First-principles data

With GGA-PBE, we obtain for hexagonal antiperovskite Ba<sub>3</sub>NBi a largest normal-mode wavenumber at the simulation cell's Brillouin-zone center of 421.9 cm-1.
Calculations on a 2D slab of ordered GaTe<sub>0.5</sub>Se<sub>0.5</sub> (space group P3m1, trigonal) (2 layers) with r²SCAN (remark: doubtful) yield an electron affinity χ of 4.39 eV.
Calculations on a neutral Zn vacancy (site 4 of 6) in Zn6S5Se (space group P1) (24-atom cell) with GGA-PBE yield an average outward relaxation of the first-neighbor shell around the defect of -0.083 Å and a maximum host-atom displacement of 0.170 Å.
With GGA-PBEsol, we obtain for the CoNiAl<sub>2</sub> (100) surface (space group Pmma, orthorhombic) (4.0 Å film) an E<sub>surf</sub> of 2.11 J m-2.